According to DFT-LDA, PbSnZnBeAs4 (No. 82) (remark: doubtful: it includes the strain energy of another functional's geometry) has a heat of formation of -0.1 eV/atom.

At the r2SCAN meta-GGA level, the sodium silver platinum bromide NaAgPtBr6 (No. 149) shows a heat of formation of -0.8 eV/atom.

At the r2SCAN+rVV10 level, Sr2CoO2Cl2 (I4/mmm) shows a heat of formation of -2.5 eV/atom.

At the DFT-LDA level, the magnesium cadmium mercury sulfide MgCdHg2S4 (No. 121) shows a heat of formation of -0.7 eV/atom.

According to r2SCAN+rVV10, intermetallic TaPt6Sn (No. 123) has a heat of formation of -0.6 eV/atom.

At the r2SCAN meta-GGA level, HgCd3STe3 (No. 6) shows a heat of formation of -0.5 eV/atom.

At the HSE06 hybrid DFT level, CaGeN (No. 129) (remark: doubtful: it includes the strain energy of another functional's geometry) shows a heat of formation of -0.6 eV/atom.

At the PET-MAD-S 1.6 (machine-learned potential) level, GeTi3C3Sn (No. 38) shows a heat of formation of 0.2 eV/atom.

According to DFT (PBEsol), H8PNF2 (F-43m) has a heat of formation of -0.7 eV/atom.

At the HSE06 hybrid DFT level, Sr2NaAsO (No. 123) shows a heat of formation of -1.7 eV/atom.

At the rVV10 level, Pb4Be2S3Se3 (C2/m) (remark: doubtful: it includes the strain energy of another functional's geometry) shows a heat of formation of -0.5 eV/atom.

According to MACE-MPA-0 (machine-learned potential), intermetallic LaPd2Ga3 (No. 191) has a heat of formation of -0.8 eV/atom.

At the BEEF-vdW level, the barium lanthanum niobium oxide Ba2LaNbO6 (No. 87) shows a heat of formation of -3.1 eV/atom.

At the AM05 level, the calcium copper gallium silicide CaCuGa2Si (No. 44) (remark: doubtful: it includes the strain energy of another functional's geometry) shows a heat of formation of -0.4 eV/atom.

According to DFT-LDA, NaHgBiS4 (I-4) has a heat of formation of -0.3 eV/atom.

At the SCAN+rVV10 level, intermetallic Ca4Co (No. 221) shows a heat of formation of 0.2 eV/atom.

At the rev-vdW-DF2 level, the molybdenum gallium carbide Mo2GaC (No. 160) shows a heat of formation of -0.2 eV/atom.

According to HSE06 hybrid DFT, the magnesium zinc silicide Mg2ZnSi (No. 38) (remark: doubtful: it includes the strain energy of another functional's geometry) has a heat of formation of 0.0 eV/atom.

According to r2SCAN+D3(BJ), tetrachlorogermane (No. 121) has a heat of formation of -1.1 eV/atom.

According to DFT-LDA, Zr2S3Te (No. 156) (remark: doubtful: it includes the strain energy of another functional's geometry) has a heat of formation of -1.5 eV/atom.

According to DFT-LDA, Ge4S7O (No. 1) (remark: doubtful: it includes the strain energy of another functional's geometry) has a heat of formation of -0.5 eV/atom.

According to PET-OMat-S (machine-learned potential), Ru7Cu (Fm-3m) has a heat of formation of 0.3 eV/atom.

According to r2SCAN+D3(BJ), Ba5Ga (P4/mmm) (remark: doubtful: it includes the strain energy of another functional's geometry) has a heat of formation of -0.1 eV/atom.

At the r2SCAN meta-GGA level, the strontium niobium oxide SrNbO3 (No. 140) shows a heat of formation of -3.1 eV/atom.

At the DFT-LDA level, Zr2HfSiC4 (No. 156) (remark: doubtful: it includes the strain energy of another functional's geometry) shows a heat of formation of -0.1 eV/atom.

At the MACE-MPA-0 (machine-learned potential) level, Ba2CdBiAs (Cmc21) shows a heat of formation of -0.8 eV/atom.

According to SevenNet-l3i5 (machine-learned potential), GaInCu2Se2S2 (No. 42) has a heat of formation of -0.5 eV/atom.

According to MS-B86bl, the mercury silver indium selenide Hg2AgInSe4 (No. 121) has a heat of formation of -0.3 eV/atom.

According to HSE06 hybrid DFT, In2Al2N3As (Cm) has a heat of formation of -0.4 eV/atom.

At the DFT (PBEsol) level, the strontium iron oxide SrFe2O6 (No. 162) (remark: not the ground state) shows a heat of formation of -1.6 eV/atom.

According to HSE06 hybrid DFT, intermetallic CuIn2 (No. 166) has a heat of formation of 0.1 eV/atom.

According to HSE06 hybrid DFT, the cesium rhodium fluoride Cs2RhF5 (No. 123) has a heat of formation of -2.4 eV/atom.